First-principles data

Calculations on perovskite BaZrO3 ((001) film at +2% biaxial strain, space group Fmmm, pseudocubic axes a ≤ b) with PBEsol on r2SCAN+rVV10 geometries (remark: not checked against measurements) yield an average oxygen Born charge along a of -2.92 e, an average Born effective charge of O along the b axis of -2.90 e and a mean cc component of the Born effective charge tensor of O of -3.02 e.
With r2SCAN+rVV10, we obtain for AlMe3 adsorbed on fluorinated rutile SnO2(110), with 4.7 terminal F and 4.7 bridging F per nm² (coverage 0.78 per nm², reacted: its Al on 2 F, rearranged, and in the adsorbate 1 Al-C bond opened and 1 C-C bond formed) (remark: electrons probably enter the slab's conduction band, so it's sensitive to the cell and method) a non-local dispersion part of the adsorption energy of -0.29 eV.
Calculations on gaseous In(OH2)⁺ (singlet, cation of: aquaindium) with ωB97X-D3(BJ) yield a harmonic vibrational wavenumber (mode 1 of 6, in increasing order) of 218 1/cm, a harmonic vibrational wavenumber (mode 2 of 6, in increasing order) of 322 1/cm, a harmonic vibrational wavenumber (mode 3 of 6, in increasing order) of 417 1/cm, a harmonic vibrational wavenumber (mode 4 of 6, in increasing order) of 1650 1/cm, a harmonic vibrational wavenumber (mode 5 of 6, in increasing order) of 3795 1/cm and a harmonic vibrational wavenumber (mode 6 of 6, in increasing order) of 3881 1/cm.
With ωB97M-V/SMD//B3LYP-D4, we obtain for the wet-etch step in which aqueous HF2⁻ breaks the Si-O bond of the SiO2 cluster model Si(OH)3-OSi(OH)3 (associative attack at 1 molar etchant, with 6 more water molecules included explicitly) (remark: this method missed its lab check) an E_elec(RC) rel. to isolated reactants of -74.5 kJ/mol, an electronic energy of the first transition state (Si-F bond formation) relative to the separated reactants of -33.1 kJ/mol, an electronic energy of the intermediate (IM, adduct) relative to the separated-reactant asymptote of -67.0 kJ/mol, an E_elec(TS2, Si–O breaking and H transfer) − E_elec(separated reactants) of -34.2 kJ/mol and an E_el(product complex) − E_el(separated reactants) of -63.9 kJ/mol.
With a mean-field microkinetic model on rev-vdW-DF2 (worse than guessing on published processes), we obtain for NiSi2 deposition by thermal ALD with successive exposures of silicon-terminated NiSi2(111) to Ni[MeC(NMe)2]2, SiCl4 and H2 (doses: 10 Pa for 2 s then 100 Pa for 10 s then 100 Pa for 10 s, with 5 s purges, Me-amd: N,N'-dimethylacetamidinate) (remark: this model missed its lab check; growth from the precursor alone may be false; the precursor already loosens a ligand as it lands; the model has no sink for the precursor's carbon, so any that stays limits growth; saturation is unsure, as dense layers rebuild the surface; unlimited, CVD-like growth from an endless supply of gas, off the film's composition, with solid C favoured) a net areal density of Ni atoms added per cycle at 400 °C of 2.1 atoms/nm² and a net areal density of Si atoms added per cycle at 400 °C of 0.55 atoms/nm².
With ωB97X-D3(BJ), we obtain for gaseous SiMe2Br2 (name: dibromodimethylsilane) a zero-point vibrational energy (ZPVE) of 2.104 eV.
With LAK on r2SCAN geometries, we obtain for a Zn atom (bonded to 6 O; 3.61 Å from the defect) at an O vacancy holding one H (charge +1; as H on metal; the missing O was bonded to 3 In; nearest metals In at 2.1 Å, In at 2.2 Å, In at 2.6 Å, Zn at 3.3 Å and Zn at 3.5 Å) in amorphous In-Ga-Zn-O (In:Ga:Zn = 3:1:2) (remark: such values missed their lab check; a learned potential made the glass) a C_Q(⁶⁷Zn) of 14.9 MHz.
Calculations on a 3-atom Cu cluster on TiN(111), with a full layer of O in the places of the next N, and H on one O in three (unreacted with the surface) with DFT-PBEsol (remark: the same calculation in r2SCAN+rVV10 missed its lab check; an idealized termination) yield an energy of the heaped or upright form less the flat-lying form of -0.89 eV.